{"formula": "MnGe2F6", "sg": "C2/c", "xc": "r²SCAN+U+rVV10 shifted to the HSE06 gap", "E_onset (direct absorption, α = 1/μm) [eV]": 5.08, "computed excess of the optical onset over the energy gap [eV]": 0.28, "E_onset (direct absorption, α = 10/μm) [eV]": 5.49, "direct absorption coefficient at 589 nm [per μm]": 0.00, "ideal solar cell efficiency η (thickness L = 0.5 μm, direct absorption) [%]": 0.0}
{"formula": "CeV2O6(IO3)", "sg": "Pbcm", "xc": "r2SCAN", "principal EFG component Vzz at the I site [×10²¹ V/m²]": -53.5, "asymmetry parameter of the electric field gradient at I": 0.07, "modulus of the iodine nuclear quadrupole coupling e²Qq/h [MHz]": 890, "highest nuclear quadrupole resonance frequency of iodine [MHz]": 267}
{"formula": "Sr₂YCu₂NbO₈", "sg": "P4/mmm", "xc": "r2SCAN", "antiferromagnetic ordering temperature [K]": 271, "mean-field critical temperature [K]": 431, "Curie-Weiss temperature θCW [K]": -305, "magnon energy bandwidth [meV]": 453, "fastest spin-wave speed [km s⁻¹]": 160, "lowest magnon propagation speed [km s⁻¹]": 13}
{"formula": "MgV₄O₈", "sg": "C2", "xc": "r²SCAN+U", "E_form [eV per atom]": -2.5}
{"formula": "NaUIBr4", "sg": "C2/m", "xc": "r²SCAN+U shifted to the HSE06 gap", "n (λ = 589 nm, E at 9° to a)": 1.77, "index of refraction along b at a wavelength of 589 nm": 1.82, "index of refraction at 589 nm almost perpendicular to the ab-plane": 1.85}
{"formula": "AgInHfS₄", "sg": "Imma", "xc": "r2SCAN", "energy separation ΔE to the next valence band [eV]": 0.00}
{"formula": "Rh₃BiTe", "sg": "Pmc2₁", "xc": "r2SCAN", "hyperbolic bandwidth [eV]": 0.00, "interband ε2 averaged over 800–2500 nm": 34}
{"formula": "VCu₆Zn₅", "sg": "Cmmm", "xc": "r2SCAN", "volume [A^3/atom]": 13}